Calculations on PtY2Zn in P2_1/m, monoclinic with r2SCAN yield an energy of formation of -0.88 eV/atom.
Calculations on Cu2S2Se2SiZn in C2, monoclinic with HSE06 yield an energy of formation of -0.62 eV/atom.
Calculations on LaAu2Zn4 in P42/mnm with r2SCAN yield an energy of formation of -0.48 eV/atom.
With r2SCAN, we obtain for GaNi2 in P6_3/mmc, hexagonal an energy of formation of -0.30 eV/atom.
With r2SCAN, we obtain for Ru2SbSc in Fm-3m, cubic an energy of formation of -0.66 eV/atom.
Calculations on Fe6Ga2N in P4/mmm, tetragonal with r2SCAN yield an energy of formation of -0.11 eV/atom.
With r2SCAN+rVV10, we obtain for CsHf4S8 in R-3m, rhombohedral an energy of formation of -1.84 eV/atom.
With r2SCAN, we obtain for Cu3Li4Ni3O16Te2 in Cm, monoclinic an energy of formation of -1.29 eV/atom.